Computed values

- Y₆Al₂O(100) slab (Fm3̄m), top layer Y₄O, then Y₂Al₂ and, on the other side, top layer Y₂Al₂, then Y₄O: r2SCAN averaged surface energy E_surf 1.02 J/m², mean tensile surface stress τ (in-plane average) 1.4 N/m
- Y6MgIn5 (Cmmm), (001) surface, ending in 3 Y over 3 In and, on the other side, ending in MgIn2 over 3 Y: r2SCAN averaged surface energy E_surf 1.20 J/m², mean tensile surface stress τ (in-plane average) 1.1 N/m
- CaZn₇O₈(112̄0) slab (P3m1), top layer O, then Zn₄O₂ and, on the other side, top layer CaZn₃O₄, then O: r2SCAN averaged surface energy E_surf 0.99 J/m², mean tensile surface stress τ (in-plane average) -0.1 N/m
- LiAlSi(100) slab (F4̄3m), top layer Si, then LiAl and, on the other side, top layer LiAl, then Si: r2SCAN averaged surface energy E_surf 1.36 J/m², E − E_VBM of occupied surface states 0.16 eV, mean tensile surface stress τ (in-plane average) 1.1 N/m
- MnAl₁₀(100) slab (Fd3̄m), top layer 4 Al, then Al and, on the other side, top layer 2 Al, then 4 Al: r2SCAN averaged surface energy E_surf 0.98 J/m², mean tensile surface stress τ (in-plane average) 2.4 N/m
- MgAs2 (I4122), (211) surface, ending in half a plane of As over MgAs and, on the other side, ending in half a plane of As over Mg: r2SCAN averaged surface energy E_surf 0.71 J/m², E − E_VBM of occupied surface states 0.59 eV, onset of empty surface states below the bulk CB edge 0.45 eV, mean tensile surface stress τ (in-plane average) 0.4 N/m
- PdVS₂(0001) slab (P6̄m2), top layer S, then V and, on the other side, top layer Pd, then S: r2SCAN averaged surface energy E_surf 1.25 J/m², mean tensile surface stress τ (in-plane average) -0.1 N/m
- TiCo₂B₄(101) slab (Immm), top layer Ti, then B and, on the other side, top layer B, then Co: r2SCAN averaged surface energy E_surf 3.59 J/m², mean tensile surface stress τ (in-plane average) 0.6 N/m
- Ag₂ZnGeTe₄(110) slab (I4̄), top layer AgGeTe₂, then Te and, on the other side, top layer Te, then AgZn: r2SCAN+rVV10 averaged surface energy E_surf 0.47 J/m², mean tensile surface stress τ (in-plane average) 0.8 N/m
- C15 NaAu₂(111) slab, top layer Au, then Na and, on the other side, top layer Na, then 3 Au: r2SCAN averaged surface energy E_surf 0.77 J/m², mean tensile surface stress τ (in-plane average) 0.9 N/m
- ErFe₄Al₈(101) slab (I4/mmm), top layer Al, then Fe₂Al₂ and, on the other side, top layer Al, then ErFe₂Al₂: r2SCAN averaged surface energy E_surf 1.86 J/m², mean tensile surface stress τ (in-plane average) 0.5 N/m
- LaCuAl₃(112) slab (I4mm), top layer Cu, then LaAl₂ and, on the other side, top layer Al, then LaAl₂: r2SCAN averaged surface energy E_surf 1.28 J/m², mean tensile surface stress τ (in-plane average) 0.7 N/m
- ordered Hf₀.₅Ti₀.₅CuSn₂(101) slab (P4mm), top layer a half layer of Sn, then Sn and, on the other side, top layer a half layer of Sn, then CuSn: r2SCAN averaged surface energy E_surf 1.17 J/m², mean tensile surface stress τ (in-plane average) 2.2 N/m
- Sc4PdAg3 (P4/mmm), (100) surface, ending in 2 Ag (out of PdAg3) over 4 Sc and, on the other side, ending in PdAg (out of PdAg3) over 4 Sc: r2SCAN averaged surface energy E_surf 1.45 J/m², mean tensile surface stress τ (in-plane average) 1.1 N/m
- HgC4N3H5Cl2 (P21/m), (011) surface, ending in H (out of NH2) over H (out of HCl2), 2 C (out of C3N), CNH (out of HgC2N2H2), CN (out of C3N), Cl (out of HCl2), NH (out of NH2) and H and, on the other side, ending in H (out of NH2) over HCl (out of HCl2), 2 C (out of C3N), HgCNH (out of HgC2N2H2), CN (out of C3N), 2 Cl (out of HCl2), NH (out of NH2) and H: r2SCAN+rVV10 averaged surface energy E_surf 0.24 J/m², mean tensile surface stress τ (in-plane average) -0.1 N/m
- Ag2CdSnTe4 (I-42m), (110) surface, ending in CdSnTe2 over Ag2Te2 and, on the other side, ending in Ag2Te2 over CdSnTe2: r2SCAN+rVV10 averaged surface energy E_surf 0.47 J/m², mean tensile surface stress τ (in-plane average) 0.6 N/m
- Zr₃NiPt₂ZnAl₂(010) slab (Amm2), top layer Pt, then Zr and, on the other side, top layer Al, then ZrNiZn: r2SCAN averaged surface energy E_surf 2.04 J/m², mean tensile surface stress τ (in-plane average) 0.6 N/m
- ordered NbW₀.₂₅Mo₀.₇₅(100) slab (P4/mmm), top layer a half layer of Nb, then WMo₃: r2SCAN averaged surface energy E_surf 3.36 J/m², mean tensile surface stress τ (in-plane average) 2.1 N/m
- CuAg5 (P4/mmm), (001) surface, ending in Ag over Ag, Ag, Ag and Cu and, on the other side, ending in Ag over Cu: r2SCAN averaged surface energy E_surf 0.98 J/m², mean tensile surface stress τ (in-plane average) 1.3 N/m
- Zr₃Cu₄Si₆(001) slab (I4/mmm), top layer 2 Cu, then Si and, on the other side, top layer Si, then Zr: r2SCAN averaged surface energy E_surf 2.01 J/m², mean tensile surface stress τ (in-plane average) 1.0 N/m
- Y₃Cu₄Si₄(001) slab (Immm), top layer Y, then 2 Cu and, on the other side, top layer YSi₂, then Y: r2SCAN averaged surface energy E_surf 1.67 J/m², mean tensile surface stress τ (in-plane average) 1.6 N/m
- RbBa2(N3)5 (P2/c), (10-2) surface, ending in N over RbN and, on the other side, ending in N over N and Ba: r2SCAN averaged surface energy E_surf 0.25 J/m², E − E_VBM of occupied surface states 0.21 eV, mean tensile surface stress τ (in-plane average) 0.3 N/m
- FeSi-type RhSn(111) slab, top layer Sn, then Rh and, on the other side, top layer 3 Rh, then 3 Sn: r2SCAN averaged surface energy E_surf 1.31 J/m², mean tensile surface stress τ (in-plane average) 1.3 N/m
- Cu3GaAl2Se6 (C2), (111) surface, ending in 3 Cu over 3 Se, 3 Cu, 3 Se and 3 Al and, on the other side, ending in 3 Se over Ga2Al, 3 Se and 3 Al: r2SCAN averaged surface energy E_surf 0.46 J/m², mean tensile surface stress τ (in-plane average) 0.1 N/m
- CdSnAsP(011̄2) slab (R3m), top layer AsP, then Sn and, on the other side, top layer Cd, then Sn: r2SCAN+rVV10 averaged surface energy E_surf 0.83 J/m², mean tensile surface stress τ (in-plane average) 0.5 N/m
- Mn11Pd21 (P4/mmm), (111) surface, ending in Mn7Pd9 over Mn4Pd12 and, on the other side, ending in Mn4Pd12 over Mn7Pd9: r2SCAN averaged surface energy E_surf 1.52 J/m², mean tensile surface stress τ (in-plane average) 1.4 N/m
- Cu₂SiTe₃(011) slab (Imm2), top layer a half layer of Cu, then Te and Si and, on the other side, top layer a half layer of Cu, then Te and Cu: r2SCAN+rVV10 averaged surface energy E_surf 0.52 J/m², mean tensile surface stress τ (in-plane average) 0.0 N/m
- ScAgGe(101̄0) slab (P6̄2m), top layer a half layer of Ag, then Ge and, on the other side, top layer a half layer of Ag, then ScAgGe: r2SCAN averaged surface energy E_surf 1.50 J/m², mean tensile surface stress τ (in-plane average) 1.1 N/m
- ordered HgTe₀.₇₅S₀.₂₅(100) slab (P4̄m2), top layer Hg₂TeS, then Hg₂Te₂ and, on the other side, top layer Hg₂Te₂, then Hg₂TeS: r2SCAN+rVV10 averaged surface energy E_surf 0.26 J/m², mean tensile surface stress τ (in-plane average) 0.3 N/m
- η-Nb₃Fe₃N(110) slab (Fd3̄m), top layer a half layer of Fe, then 2 Nb and, on the other side, top layer a half layer of Fe, then Nb₂Fe₃N: r2SCAN averaged surface energy E_surf 2.65 J/m², mean tensile surface stress τ (in-plane average) 1.9 N/m
- SrIr₂P₂(101̄0) slab (P3₂21), top layer P, then Sr and, on the other side, top layer P, then IrP: r2SCAN averaged surface energy E_surf 1.28 J/m², mean tensile surface stress τ (in-plane average) 1.4 N/m
- Co3ZnC (Pm-3m), (111) surface, ending in C over Co3Zn and, on the other side, ending in Co3Zn over C: r2SCAN averaged surface energy E_surf 2.19 J/m², mean tensile surface stress τ (in-plane average) 1.8 N/m